First-principles data

[r²SCAN+rVV10] cubic K3SbTe3 (P213): pressure coefficient of the mean refractive index = 97.93 10⁻³ per GPa, largest stress-optical coefficient = 52.06 per TPa, maximum M2 (longitudinal acoustic mode) = 226.86 10⁻¹⁵ s³/kg, maximum n⁷p²/(ρv) for Brillouin scattering = 1314 10⁻⁹ m² s/kg
[r²SCAN] tetragonal PrRhAs (I41md): density = 8.21 g/cm3, decomposition energy ΔEd (compound minus competing phases) = 11 meV per atom, density of states at the Fermi level = 0.50 per eV per atom
[the learned potential PET-MAD, at its own relaxed structure and not DFT's] trigonal Mg2Ga2N (P-3m1): equilibrium volume predicted by a machine-learned interatomic potential = 15.77 A^3/atom, MLFF-predicted E_form after MLFF relaxation = -0.441 eV atom⁻¹, formation energy with respect to competing phases, with relaxations and energies from the same ML interatomic potential = 72 meV per atom
[HSE06] monoclinic LiHgB3O6 (P21/c) (remark: without LO-TO splitting): top zone-centre optical mode = 1578 cm-1
[PBEsol, at 300 K with vibrations] orthorhombic Th2Pd3Ge4 (Cmcm): vibrationally corrected PBEsol equilibrium volume at 300 K = 19.28 A^3/atom
[DD-r²SCANH with spin-orbit coupling] Li2Mg5Ge2Te8 (P-3m1): excess of the smallest direct bandgap over the fundamental bandgap at the DD-r2SCANH level = 0.15 eV
[PBEsol, fully quasi-harmonic] trigonal LaAl2Si2 (P-3m1): fully quasi-harmonic average linear thermal expansivity at 300 K using the PBEsol functional = 10.3 ppm/°C
[r²SCAN+rVV10] TcOF5 (Pna21): calculated Kane energy EP of the lowest direct interband transition = 0.01 eV
[PBEsol] tetragonal LiPd2H2 (I4/mmm): volume per atom = 9.4 A^3/atom
[r²SCAN+rVV10] monoclinic HfP2S7 (C2): formation enthalpy = -0.70 eV atom⁻¹
[r²SCAN+rVV10] tetragonal YIrC (P4/mmm): maximum directional plasma frequency ωp,max = 9.80 eV, difference between the maximum and minimum plasma frequencies = 5.91 eV
[an optimally tuned hybrid (PBE-based, with a spin-orbit correction)] triclinic K2TlAs5S9 (P1): calculated Eg,dir − Eg,fund (OT hybrid functional) = 0.03 eV